When Mg3MnS4 (P-43m) is calculated with DFT-r2SCAN, the density is 2.36 g/cm³, the energy above competing phases is 34 meV/atom and the cohesive energy is 4.03 eV/atom.
We ran r²SCAN, with independent particles on BaSrLuBiO6 (Pc) (gap: own) and found that its highest principal long-wave refractive index is 2.16 and its energy of the single oscillator that stands for its dispersion is 6.0 eV.
We ran r²SCAN+rVV10 with independent particles and HSE06's gap, where absorption reaches 1 per μm on CaMg2H6 (P4/mmm) and found that its photon energy at which absorption reaches 1 per μm is 3.51 eV.
We ran r²SCAN+rVV10 on a MgCdSe2(010) slab (Pna21) and found that its surface energy is 0.52 J/m2.
We ran r²SCAN+rVV10 on HfTe4 (P4/mcc) and found that its volume is 31.3 Å³/atom.
We ran r²SCAN+rVV10 on Tl2Cu2SnTe4 (Ibam) and found that its theoretical band gap is 0.00 eV.
When Mn4GaAl5 (P4/mmm) is calculated with DFT-r2SCAN, the ratio of the second-greatest to the greatest of the three principal plasma energies is 1, the share of sunlight that a flat surface absorbs is 38 %, the transmittance of daylight through a film 200 nm thick is 0.00 %, the plasmonic quality −ε1/ε2 at 555 nm is 0.17, the reflectance at 555 nm is 59 % and the contrast of the reflectance between polarisations at 555 nm is 11 points.
When PbTi3O7 (P21/m) is calculated with DFT-HSE06, the electron mass in HSE06, in the lightest direction is 1.34 mₑ, the least vertical distance from the electrons' band to the next, near its edge, in HSE06 is 0.01 eV, the assured complexity factor of the electrons in HSE06 is 2.9, the assured density-of-states mass of the electrons in HSE06 is 5.61 mₑ, the least vertical distance from the electrons' band to the next, near its edge, in HSE06, up to 5 eV is 0.01 eV and the mean mass of the heavier carrier in HSE06 is 3.36 mₑ.
We ran DFT-r2SCAN on Mn5CrO8 (C2/m) and found that its energy of formation is -2.14 eV/atom.
We ran r²SCAN+rVV10 on Y4P3S (R-3m) and found that its net moment is 0.00 μB/atom.
When Tl2MoO4 (C2) is calculated with r²SCANh, the theoretical band gap is 4.19 eV.
When ScFe6Ge4 (R-3m) is calculated with r²SCAN+DMFT at 600 K with a fixed double counting, the daylight transmittance of a metal's 10 nm film by DMFT is 26 %, the paramagnet's gap in DMFT's optics is 0.0 eV, the weight of the conductivity under 0.5 eV by DMFT, as a share of the bands' is 72 %, the absorption coefficient at 5000 nm by DMFT is 25.5 per μm, the reflectance at 5000 nm by DMFT is 82 % and the solar absorptance of a flat surface by DMFT is 45 %.
We ran DFT-r2SCAN on Ta4GaSi (P4/mcc) and found that its shear modulus is 128 GPa and its Young's modulus is 320 GPa.
When HfSb2 (P4/nmm) is calculated with DFT-r2SCAN, the ratio of the second-greatest to the greatest of the three principal plasma energies is 1, the share of sunlight that a flat surface absorbs is 46 %, the transmittance of daylight through a film 10 nm thick is 17 %, the plasmonic quality −ε1/ε2 at 633 nm is 0.00, the reflectance at 633 nm is 57 % and the contrast of the reflectance between polarisations at 633 nm is 11 points.
We ran DFT-r2SCAN on Ca5Al (Pnma) and found that its volume is 38.3 Å³/atom.
When Mg3SeS2 (Cc) is calculated with DD-RSH-CAM with spin-orbit coupling, the theoretical excess of the least direct gap over the band gap by DD-RSH-CAM is 0.00 eV.
When a Cu2GaAlTe4(101) slab (I-4) is calculated with r²SCAN+rVV10, the surface energy is 0.55 J/m2.
When Cu2ZnSiSeS3 (Cm) is calculated with DFT-r2SCAN, the strength of the strongest infrared line is 543 km/mol per formula unit, the strength per volume of all the infrared lines is 14.18 km/mol per Å³, the share of the strongest infrared line in the strength of all is 26 % and the highest vibration at Γ, without the longitudinal shift is 490 cm⁻¹.
When Ba2N2Br (C2/c) is calculated with DFT-r2SCAN (remark: the magnetic order is undecided), the net moment is 0.03 μB/atom.
When Al2TeS2 (I41md) is calculated with r²SCAN+rVV10, the energy of formation is -1.03 eV/atom.
When KCuTiSe3 (P21/m) is calculated with DFT-r2SCAN, the density is 4.57 g/cm³, the energy above competing phases is 6 meV/atom and the cohesive energy is 3.99 eV/atom.
We ran DFT-r2SCAN on MgSnAsP (I212121) and found that its lattice thermal conductivity in its best direction at 300 K by the Boltzmann equation in r2SCAN is 13.89 W/(m K).
When triclinic NiV2O6 is calculated with HSE06, on the structure from r²SCAN+U, the electronic permittivity in HSE06 is 5.03.
We ran DFT-r2SCAN on Fe2Pt (I41/amd) and found that its theoretical band gap is 0.00 eV.